First-principles data

atomic Cl adsorbed on GaAs(100)-(2×2), ending in As-S pairs, coverage of 0.78 nm⁻² | r2SCAN+rVV10 | shortest Cl-As bond length between adsorbate and surface 2.25 angstrom